Computed values

compound, space group, method, lowest optical phonon at the zone centre (negative if imaginary) [cm⁻¹]
neptunium, "P4/nmm, No. 129", PBEsol, 82.40